## Sn2TeSe (Pmc21), temperature: 900, bands: hse06, carriers: electrons, doping: 19
strained cells' levels (r²SCAN, without spin-orbit coupling) results
CBM deformation potential E$_{def}$: 4.2 eV